Simulation summary

## SrBePH (P3m1)
DFT-PBEsol results
ΘD (elastic): 531.4 K

## Zr3V3SiAs2 (P-62m)
MS-PBEl results
magnetic moment per atom: 0.48 Bohr magnetons per atom

## BiNbO4 (bismuth orthoniobate) (I4_1/amd)
PET-OMAD-S (machine-learned potential) results
G_Hill: 32.18 GPa
Hill-averaged Young's modulus: 88.46 GPa
elastic constant C11: 199.6 GPa
elastic constant C12: 53.43 GPa
elastic constant C13: 82.77 GPa
elastic constant C33: 229.0 GPa

## ordered LiAl0.5Ga0.5I4 (C2)
DFT-PBEsol results
remark: doubtful: it relaxed to a cell whose proportions differ from the given one's by over 8%
E_form: -0.99 eV atom⁻¹

## antiferroelectric potassium cyanide
PET-OMat-S (machine-learned potential) results
E_form: -0.36 eV atom⁻¹
measured: KCN (Fm-3m): formation enthalpy = -26.9 kcal/mol, or -0.3888 eV/atom (298 K)

## Co7Al (Fm-3m), +0.75% uniaxial deformation along [001]
MEAM (force field) results
lowest zone-center optical phonon frequency (negative if imaginary): -57.80 1/cm

## MnFeNi (Imm2)
DFT-PBEsol results
remark: doubtful
calculated bandgap energy: 0.00 eV

## HfNi4Au (F-43m)
PBEsol+DMFT results
maximum dynamically screened moment of a d shell in the paramagnetic state: 0.104 μB
max. instantaneous d moment: 1.014 μB
quasiparticle mass enhancement: 1.555

## Mo2Ag2Cu (I4mm), +1.6% uniaxial deformation along [001]
DFT-r2SCAN results
remark: without LO-TO splitting
ω_max(Γ): 215 1/cm

## ZrNb2 (Fmmm)
rev-vdW-DF2 results
DOS within ~0.4 eV of EF: 1.364 states/eV per atom

## SnZn3Te4 (P-43m)
DFT-PBEsol results
lowest zone-center optical phonon frequency (negative if imaginary): 27.13 1/cm

## Ti8Hg (I4/mmm)
DFT-r2SCAN results
lowest zone-center optical phonon frequency (negative if imaginary): 105.3 1/cm

## CsBrF2 (P6_3/mmc)
DFT-r2SCAN results
remark: without LO-TO splitting
ω_max(Γ): 495 1/cm

## Zn2Cu (P4/nmm), cell parameters taken from Ag2Cu
PET-MAD-S 1.6 (machine-learned potential) results
remark: without LO-TO splitting
ω_max(Γ): 170 1/cm

## ordered Hg0.5Cd0.5Se0.25Te0.75 (Amm2)
TASK results
calculated bandgap energy: 0.42 eV

## CaNiRuSi2 (I-4m2)
RPA@r2SCAN results
E_form: -0.61 eV atom⁻¹

## CaReF6 (R-3m), cell parameters taken from SrReF6
r2SCAN+rVV10 results
maximum spin magnetic moment on a single atom: 2.583 μB

## In6PSb5 (C222), under 0.5 GPa
PET-OMat-S (machine-learned potential) results
lowest zone-center optical phonon frequency (negative if imaginary): 35.33 1/cm

## LaRu2AsP (I4mm)
DFT-HSE06 results
DOS within ~0.2 eV of EF: 0.381 states/eV per atom

## PbTiSe3 (P-1)
DFT-HSE06 results
remark: doubtful
calculated bandgap energy: 0.31 eV

## LaZrCo2Ga2 (P-3m1)
DFT-HSE06 results
volume: 18.6 Å3/atom

## Sr2CaZr3N6 (C2/m)
HSE03 results
longitudinal sound velocity vl (polycrystalline): 7.639 km/s
speed of sound (shear waves, polycrystal): 4.633 km/s
ΘD (elastic): 631.5 K

## InAlN2 (R3m)
DFT-r2SCAN results
calculated bandgap energy: 0.92 eV
measured: Al0.5In0.5N (alloy, wurtzite, P63mc): optical gap = 2.56 eV (film, sputtered on sapphire, degenerate n-type 10^20-10^21 cm-3, Burstein-Moss shifted)

## AuGeAs (R3m), cell parameters taken from AuSiAs
GW (G0W0@r2SCAN) results
calculated bandgap energy: 0.88 eV